Calculated properties

- WMo2ReSe8 (Pmm2), +1% biaxial strain in the (010) plane: GFN1-xTB (tight binding) (remark: doubtful: it relaxed to a cell whose proportions differ from the given one's by over 8%) DOS near E_F (about ±0.4 eV) 0.246 states/eV per atom, E(ε) − E(0) 1.451 meV per atom, ⟨σ_∥⟩ (tension positive) 1.373 GPa